First-principles data

PET-OMat-S (machine-learned potential) run on MnSeTe (P2_1/c), -1.2% uniaxial strain along [001] finished: energy relative to the unstrained cell = 1.501 meV/atom, uniaxial stress, positive in tension = -2.111 GPa
PET-OMat-S (machine-learned potential) run on Li2GeTeO6 (R3), +2% biaxial strain in the (0001) plane, other dimensions held finished: energy relative to the unstrained cell = 7.415 meV/atom, mean in-plane stress, positive in tension = 5.820 GPa
PET-OMat-S (machine-learned potential) run on ordered Ga0.2Al0.8P (R3m), +1% biaxial strain in the (0001) plane finished: energy relative to the unstrained cell = 2.337 meV/atom, mean in-plane stress, positive in tension = 1.766 GPa
DFT (PBE) run on cesium chloroplatinate (Cs2PtCl6) (Fm-3m), -1.5% uniaxial strain along [001] finished: energy relative to the unstrained cell = 0.251 meV/atom, uniaxial stress, positive in tension = -0.161 GPa